According to HSE06, murdochite-type MnNi<sub>6</sub>O<sub>8</sub> (Fm-3m) (remark: without scattering by spins) has a lattice thermal conductivity along a at 300 K by the Boltzmann equation in HSE06 of 14.75 W/(m K), a lattice thermal conductivity along b at 300 K by the Boltzmann equation in HSE06 of 14.75 W/(m K), a lattice thermal conductivity along c at 300 K by the Boltzmann equation in HSE06 of 14.75 W/(m K), a mean lattice thermal conductivity with one isotope of each element at 300 K by the Boltzmann equation in HSE06 of 15.00 W/(m K) and a lattice thermal conductivity in HSE06 at 300 K in the best direction of 14.75 W/(m K).
According to HSE06, monoclinic vanadium sesquioxide (remark: without scattering by spins) has a lattice thermal conductivity along a at 300 K by the Boltzmann equation in HSE06 of 22.49 W/(m K), a lattice thermal conductivity along b at 300 K by the Boltzmann equation in HSE06 of 20.89 W/(m K), a lattice thermal conductivity along c at 300 K by the Boltzmann equation in HSE06 of 23.40 W/(m K), a mean lattice thermal conductivity with one isotope of each element at 300 K by the Boltzmann equation in HSE06 of 22.05 W/(m K) and a lattice thermal conductivity in its best direction at 300 K by the Boltzmann equation in HSE06 of 23.43 W/(m K).